{"compound": "silanol-terminated SiO2 (α-cristobalite, (101) face) with 4.9 single ≡Si–OH sites per nm²", "system": "N atom (in C5H12CuNO; bonded to 3 C and Cu) of the adsorbed product of the step O-H* + Cu(dmap)2 → O-Cu(dmap)* + Hdmap (dmap = 1-dimethylamino-2-propoxo), adsorption density 0.61 nm⁻²", "method": "r2SCAN ΔSCF on r2SCAN+rVV10 geometries", "remark": "not checked against measurements; the product may have lower forms", "core-level N 1s binding-energy shift (relative to N bonded to 3 H in gaseous NH3) [eV]": 0.82, "initial-state part of the N 1s shift (relative to N bonded to 3 H in gaseous NH3) [eV]": 3.49, "final-state (screening) part of the N 1s shift (relative to N bonded to 3 H in gaseous NH3) [eV]": -2.67}
{"compound": "hydroxylated α-Al2O3(0001), with 15.3 bridging OH per nm²", "system": "N atom (in a molecule with no bond to the surface; bonded to H, C and N; donating an H bond to O) of intact adsorbed 1,2,4-triazole, coverage 0.73 per nm²", "method": "PBEsol ΔSCF on r2SCAN+rVV10 geometries", "remark": "not checked against measurements", "core-level N 1s binding-energy shift (relative to N bonded to H, C and N in gaseous triazole) [eV]": -2.21}
{"compound": "pristine W(110)", "system": "N atom (bonded to 3 F, and to W of the surface) of intact adsorbed NF3, adsorption density 0.88 nm⁻²", "method": "PBEsol ΔSCF on r2SCAN+rVV10 geometries", "remark": "not checked against measurements; at best metastable, as a reacted form is lower", "core-level N 1s binding-energy shift (relative to N bonded to 3 F in gaseous NF3, after adding the adsorbate-free surface's work function) [eV]": -4.43}
{"compound": "hydroxylated (-111) face of monoclinic-phase ZrO2 bearing 4.5 bridging OH groups per square nanometer", "system": "N atom (in C4H11N2Zr; bonded to 2 C and Zr, and to Zr of the surface) of the adsorbed product of the step O-Zr(NMe2)3* → O-Zr(NMe2)(NMeCH2)* + HNMe2 (earlier: Zr(NMe2)4 binds at O-H and loses NMe2 as HNMe2), adsorption density 0.75 nm⁻²", "method": "PBEsol ΔSCF on r2SCAN+rVV10 geometries", "remark": "not checked against measurements; the product may have lower forms", "core-level N 1s binding-energy shift (relative to N bonded to 2 C and Zr in gaseous Zr(NMe2)4) [eV]": -0.23}
{"compound": "wurtzite AlN", "space_group": "P63mc", "system": "Sc on Al's site next to Si on Al's site, charge +1, atom: N with 1 Si at 1.75 Å, 2 Al at 1.91 to 1.93 Å and 1 Sc at 2.09 Å, 1.7 Å from the defect", "method": "HSE06 ΔSCF on r2SCAN geometries", "remark": "such values missed their lab check", "core-level N 1s binding-energy shift (relative to the perfect crystal) [eV]": 0.85}
{"compound": "surface-hydroxylated bixbyite-structured In2O3(111) bearing 3.4 bridge-bonded OH per nm²", "system": "N atom (in C8H24N4Ta; bonded to 2 C and Ta; accepting an H bond from O; one of 2 alike) of the adsorbed product of the step O-H* + Ta(NMe2)5 → O-Ta(NMe2)4* + HNMe2, adsorption density 0.56 nm⁻²", "method": "r2SCAN ΔSCF on r2SCAN+rVV10 geometries", "remark": "not checked against measurements; the product may have lower forms", "core-level N 1s binding-energy shift (relative to N bonded to 2 C and Ta in gaseous Ta(NMe2)5, a mean over 5 such atoms) [eV]": -0.55, "initial-state part of the N 1s shift (relative to N bonded to 2 C and Ta in gaseous Ta(NMe2)5, a mean over 5 such atoms) [eV]": 0.29, "final-state (screening) part of the N 1s shift (relative to N bonded to 2 C and Ta in gaseous Ta(NMe2)5, a mean over 5 such atoms) [eV]": -0.84}
{"compound": "fluorinated monoclinic HfO2(-111), with 18.3 F per nm²", "system": "N atom (bonded to 2 C and Sn; one of 2 alike) of intact adsorbed Sn(NMe2)4, coverage 0.76 per nm²", "method": "HSE06 ΔSCF on r2SCAN+rVV10 geometries", "remark": "not checked against measurements; the surface is metastable, as it has a lower form; a bond of the surface opens", "core-level N 1s binding-energy shift (relative to N bonded to 2 C and Sn in gaseous Sn(NMe2)4) [eV]": 2.29}
{"compound": "F–Si(100)(2×1) with one Si–F bond per dimer atom", "system": "N atom (in C2H8NSi; bonded to 2 C and Si) of reacted SiH3(NMe2) (split into C2H8FNSi (with F from the slab, with no bond to the surface) and H (on Si)), adsorption density 0.85 nm⁻²", "method": "r2SCAN ΔSCF on r2SCAN+rVV10 geometries", "remark": "not checked against measurements; other products may be lower", "core-level N 1s binding-energy shift (relative to N bonded to 2 C and Si in gaseous SiH3(NMe2)) [eV]": 0.02, "initial-state part of the N 1s shift (relative to N bonded to 2 C and Si in gaseous SiH3(NMe2)) [eV]": 1.23, "final-state (screening) part of the N 1s shift (relative to N bonded to 2 C and Si in gaseous SiH3(NMe2)) [eV]": -1.21}
{"compound": "Si0.5Ge0.5(100)-2×1 with 1 ML of Cl (one on every dimer atom)", "system": "N atom (in H8NSi3; bonded to 3 Si) of reacted trisilylamine (split into ClH8NSi3 (with Cl from the slab, with no bond to the surface) and H (on Ge)), adsorption density 0.82 nm⁻²", "method": "HSE06 ΔSCF on r2SCAN+rVV10 geometries", "remark": "not checked against measurements; one random arrangement of the alloy; other products may be lower", "core-level N 1s binding-energy shift (relative to N bonded to 3 Si in gaseous SiH3(NSi2H6)) [eV]": -0.61}
{"compound": "TiN(111) with a complete NH monolayer at the would-be N positions", "system": "N atom (in C8H24N4Ta; bonded to 2 C and Ta; accepting an H bond from N; one of 4 alike) of the adsorbed product of the step N-H* + Ta(NMe2)5 → N-Ta(NMe2)4* + HNMe2, adsorption density 1.08 nm⁻²", "method": "r2SCAN ΔSCF on r2SCAN+rVV10 geometries", "remark": "not checked against measurements; an idealized termination; the product may have lower forms; the hole is probably overscreened in this small cell", "core-level N 1s binding-energy shift (relative to N bonded to 2 C and Ta in gaseous Ta(NMe2)5, a mean over 5 such atoms, after adding the adsorbate-free surface's work function) [eV]": -2.11, "final-state (screening) part of the N 1s shift (relative to N bonded to 2 C and Ta in gaseous Ta(NMe2)5, a mean over 5 such atoms, after adding the adsorbate-free surface's work function) [eV]": -1.44}
{"compound": "bare GaN(10-10)", "system": "N atom (bonded to 2 H and N, and to Ga of the surface; donating an H bond to N; one of 2 alike) of intact adsorbed N2H4, coverage 1.01 per nm²", "method": "r2SCAN ΔSCF on r2SCAN+rVV10 geometries", "remark": "not checked against measurements", "core-level N 1s binding-energy shift (relative to N bonded to 2 H and N in gaseous N2H4) [eV]": 0.48, "initial-state part of the N 1s shift (relative to N bonded to 2 H and N in gaseous N2H4) [eV]": 3.09, "final-state (screening) part of the N 1s shift (relative to N bonded to 2 H and N in gaseous N2H4) [eV]": -2.61}